La6Al2SiS14 (P3, trigonal) / r²SCAN / energy spacing of the two uppermost valence bands: 0.05 eV